First-principles data

RhIrAl2 (P4/mmm)
functional: DFT (r2SCAN)
volume per atom: 13 Å3/atom

Mg4SSeTe2 (P1, triclinic)
functional: PET-OMAD-S (machine-learned potential)
bulk modulus B_0: 40 GPa